DFT results

r2SCAN meta-GGA run on a-InGaZnO4 (cooling rate 270 K/ps), O atom (bonded to 1 Ga and 3 Zn; 3.29 Å from the defect) at interstitial H (charge -1; as a hydroxyl; nearest metals Ga at 2.2 Å, Ga at 2.3 Å, Ga at 2.6 Å, Zn at 2.7 Å and Ga at 2.8 Å) (remark: such values missed their lab check; a learned potential made the glass; metals trap two of the electrons, and in HSE06 such forms are almost never as stable as charge +1; includes a lasting rearrangement of the glass) finished: ¹⁷O QCC (C_Q) = 2.61 MHz, EFG asymmetry parameter η = 0.45